Ba2Zn3 in Immm, at the lattice parameters of Ca2Zn3
functional: DFT-HSE06
theoretical energy band gap: 0.0 eV

MnTa2O6 in C2/m
functional: DFT-PBEsol
theoretical energy band gap: 1.3 eV

Zr2RhP in Amm2, on the lattice of Zr2NiP
functional: DFT-HSE06
theoretical energy band gap: 0.0 eV

Ce2N2Se in P-3m1
functional: DFT-HSE06
theoretical energy band gap: 2.0 eV

AlGeTe3 in P-31m, at the lattice parameters of AlSiTe3
functional: DD-r2SCANH+SOC
theoretical energy band gap: 1.4 eV

Ga4SiGeSe2 in I-4
functional: DFT-HSE06
theoretical energy band gap: 1.5 eV

Fe8B3C in P422
functional: DFT-HSE06
theoretical energy band gap: 0.0 eV

Ru4Al3Si in Pmmm
functional: HISS+SOC
theoretical energy band gap: 0.0 eV

SrMgAu2Si2 in P-3m1, at the lattice parameters of SrMgCu2Si2
functional: DFT-HSE06
theoretical energy band gap: 0.0 eV

VNb2CN2 in I4/mmm
functional: DFT-HSE06
theoretical energy band gap: 0.0 eV

W2NbSb in P4_2/mmc
functional: DFT-r2SCAN
theoretical energy band gap: 0.0 eV

HfV2N in P4/nmm
functional: vdW-DF-cx
theoretical energy band gap: 0.0 eV